Simulation summary

At the PET-OMAD-S (machine-learned potential) level, the ordered Ta₀.₅Nb₀.₅C (110) surface [P4/mmm, #123] (d_slab = 8.9 Å) shows a surface formation energy of 1.5 J m⁻².
At the r2SCAN+rVV10 level, the Pt₃Sc₂Si₂ (010) surface [Pbam, #55] (d_slab = 13.0 Å) (remark: doubtful: it includes the strain energy of another functional's geometry) shows a surface formation energy of 2.2 J m⁻².
According to PET-MAD-S 1.6 (machine-learned potential), the (112̄0) surface of AgSnSe₂ (silver tin diselenide) [R3̄m, #166] (d_slab = 4.1 Å) has a surface formation energy of 0.3 J m⁻².
According to MACE-MPA-0 (machine-learned potential), the tetragonal thallium monoselenide (101) surface (d_slab = 10.8 Å) has a surface formation energy of 0.2 J m⁻².
At the rev-vdW-DF2 level, the Pt₂Si₃ (0001) surface [P6₃/mmc, #194] (d_slab = 12.1 Å) (remark: doubtful: it includes the strain energy of another functional's geometry) shows a surface formation energy of 1.3 J m⁻².
According to PBE+D2, the FeB-type titanium monosilicide (001) surface [Pnma, #62] (d_slab = 7.5 Å) (remark: doubtful: it includes the strain energy of another functional's geometry) has a surface formation energy of 2.8 J m⁻².
According to PBEsol, the Al₃ScO₆ (101̄0) surface [P3̄m1, #164] (d_slab = 5.4 Å) (remark: doubtful: it includes the strain energy of another functional's geometry) has a surface formation energy of 1.3 J m⁻².
At the SevenNet-0 (machine-learned potential) level, the (001) surface of CaI₂ (calcium diiodide) [Pnnm, #58] (d_slab = 11.4 Å) shows a surface formation energy of 0.2 J m⁻².
According to PBE, the 4H-copper (101̄0) surface [P6₃/mmc, #194] (d_slab = 8.9 Å) has a surface formation energy of 1.4 J m⁻². In experiments on Cu (Fm-3m), the mean surface energy is 1.725 J/m² (crystal-vapour).
According to r2SCAN, the (010) surface of Sr3Fe2O5 [Immm] (3.8 Å film) (remark: doubtful: it includes the strain energy of another functional's geometry) has a surface formation energy of 0.8 J m⁻².
At the PET-OMAD-S (machine-learned potential) level, the GaInAsSb (112̄0) surface [R3m, #160] (d_slab = 6.4 Å) shows a surface formation energy of 0.4 J m⁻².
According to PBEsol, the NiFeGe₂ (010) surface [Pmn2₁, #31] (d_slab = 16.4 Å) (remark: doubtful) has a surface formation energy of 2.6 J m⁻².
According to PBEsol+D3, the CuPt-type In₀.₅Ga₀.₅As (112̄0) surface (d_slab = 8.3 Å) (remark: doubtful: it includes the strain energy of another functional's geometry) has a surface formation energy of 0.7 J m⁻².
At the PBEsol level, the ordered Mg₀.₇₅Zn₀.₂₅O (010) surface [C2/m, #12] (d_slab = 4.5 Å) shows a surface formation energy of 2.2 J m⁻².
At the RPBE level, the zinc-blende boron monoarsenide (110) surface (d_slab = 5.1 Å) shows a surface formation energy of 1.3 J m⁻².
According to PBE, the (11-20) surface of WMoN2 [P3m1] (5.8 Å film) (remark: doubtful: it includes the strain energy of another functional's geometry) has a surface formation energy of 1.4 J m⁻².